Computed values

## melt-quenched amorphous InGaZnO4 (quench rate 3 K/ps), O atom (bonded to 2 Ga and 1 Zn; 2.70 Å from the defect) at interstitial H (charge -1; as a hydroxyl; nearest metals Ga at 2.4 Å, In at 2.6 Å, Ga at 2.7 Å, Ga at 2.9 Å and Zn at 3.1 Å)
r²SCAN results
remark: not checked against measurements; a learned potential made the glass; metals trap two of the electrons, and in HSE06 such forms are almost never as stable as charge +1; without the cell's charged background, about 0.2 eV higher per unit of positive charge; with the core hole its sign may differ
initial-state ΔBE(O 1s) vs. the O mean in the defect-free film: -0.76 eV
initial-state O 1s core-level binding energy shift relative to the same atom in the defect-free structure: -0.37 eV

## amorphous SiO2 with 4.1 OH/nm², MoCl5 adsorbed on a full inhibitor layer of dichlorodimethylsilane (bound by SiMe2Cl2 + H* → SiC2H6Cl* + HCl; 2.8 per nm²), less one molecule per cell,, supercell area 1.45 nm², p_gas = 10 Pa
transition-state theory on optB88-vdW//r2SCAN+rVV10 results
remark: not checked against measurements; one patch of a glass that a learned potential made; the slab has a lower form; with estimated vibrations
log10 of the fractional coverage of physisorbed or chemisorbed intact molecules in equilibrium with the gas at 400 °C, not counting reactions: -7.1